Simulation summary

clean monoclinic HfO$_{2}$(-111) surface, ligand transfer O* + GeF4 → O-GeF3* + F*, which hands F to a top Hf atom (originally bonded to 6 O), 1.31 nm² surface cell by r²SCAN+rVV10 → F-Hf distance of the newly formed bond in the product 1.95 Å, Ge-O distance of the newly formed bond in the product 1.71 Å